Computed values

tetragonal AgLaOSe (P4/nmm, no. 129) (+1% uniaxial strain along [001]) was studied in DFT-PBEsol (remark: doubtful), where its ε∞ (isotropic average) equals 7.886 and its long-wavelength index of refraction (isotropic average) equals 2.808.